A sheet of Sb4Se3Te3 (-3% biaxial strain in its plane) was studied in PET-MAD-S 1.6 (machine-learned potential), where its strain-induced change in total energy equals 12.81 meV per atom and its average in-plane stress (tensile positive) equals -2.379 N/m.
Within DFT (PBEsol), orthorhombic lithium magnesium nitride (ε_biax = -4.5% in the (100) plane) is found to have a strain-induced change in total energy of 33.13 meV per atom and an average in-plane stress (tensile positive) of -11.93 GPa.
Within CHGNet 0.3.0 (machine-learned potential), orthorhombic Ga2AlP2Sb (Imm2, No. 44) (ε_biax = -1.5% in the (001) plane) is found to have a strain-induced change in total energy of 1.717 meV per atom and an average in-plane stress (tensile positive) of -0.753 GPa.
MgAl2S2Se2 (R-3m) (-0.8% biaxial strain in the (0001) plane) was studied in MACE-MPA-0+D3(BJ) (machine-learned potential), where its strain-induced change in total energy equals 1.084 meV per atom and its average in-plane stress (tensile positive) equals -0.990 GPa.
In8PAs7 (R3) (-1.5% uniaxial strain along [1-100]) was studied in PET-OMat-S+D3(BJ) (machine-learned potential), where its strain-induced change in total energy equals 1.214 meV per atom and its uniaxial stress (tension positive) equals -0.991 GPa.
Within DFT (PBEsol), cubic Sr2TiSnO6 (Fm-3m, No. 225) (ε_biax = +2% in the (001) plane) is found to have a strain-induced change in total energy of 10.19 meV per atom and an average in-plane stress (tensile positive) of 6.499 GPa.
Within PBE+D3(BJ), orthorhombic WMoSe4 (Pmma, No. 51) (+2% biaxial strain parallel to (100), zero out-of-plane strain) is found to have a strain-induced change in total energy of 10.46 meV per atom and an average in-plane stress (tensile positive) of 4.276 GPa.
Within DFT (PBEsol), orthorhombic W2MoSi6 (C222, No. 21) (ε_biax = +3% in the (001) plane) is found to have a strain-induced change in total energy of 29.57 meV per atom and an average in-plane stress (tensile positive) of 11.24 GPa.
monoclinic GePb5C5Sn (Cm, No. 8) (ε_biax = +2% in the (001) plane) was studied in PET-OMAD-S (machine-learned potential), where its strain-induced change in total energy equals 8.229 meV per atom and its average in-plane stress (tensile positive) equals 3.265 GPa.
trigonal Ge3Si (P3m1, No. 156) (ε_biax = +1.5% in the (0001) plane) was studied in Tersoff (force field), where its strain-induced change in total energy equals 5.768 meV per atom and its average in-plane stress (tensile positive) equals 2.741 GPa.
monoclinic Ge4Se3Te (Pm, No. 6) (-3.6% biaxial strain parallel to (001), zero out-of-plane strain) was studied in r²SCAN+rVV10, where its strain-induced change in total energy equals 22.16 meV per atom and its average in-plane stress (tensile positive) equals -4.208 GPa.
Within DFT (r2SCAN), trigonal InGaN2 (P3m1, No. 156) (ε_biax = +1.5% in the (0001) plane) is found to have a strain-induced change in total energy of 5.545 meV per atom and an average in-plane stress (tensile positive) of 4.443 GPa.
rock-salt yttrium monoselenide (ε_biax = -1% in the (001) plane) was studied in MACE-MPA-0 (machine-learned potential), where its strain-induced change in total energy equals 3.147 meV per atom and its average in-plane stress (tensile positive) equals -2.156 GPa.
A sheet of SnGeBi4Te8 (+2% uniaxial strain along a shortest lattice vector) was studied in DFT (PBEsol), where its strain-induced change in total energy equals 2.053 meV per atom and its uniaxial stress (tension positive) equals 1.472 N/m.
Within PET-OMat-S (machine-learned potential), orthorhombic Cu12Sn3Sb (Pmm2, No. 25) (ε_biax = +0.75% in the (001) plane) is found to have a strain-induced change in total energy of 0.540 meV per atom and an average in-plane stress (tensile positive) of 0.774 GPa.
Within MACE-MPA-0 (machine-learned potential), In2GeSiO7 (Cm) (-1% biaxial strain in the (001) plane) is found to have a strain-induced change in total energy of 1.305 meV per atom and an average in-plane stress (tensile positive) of -1.604 GPa.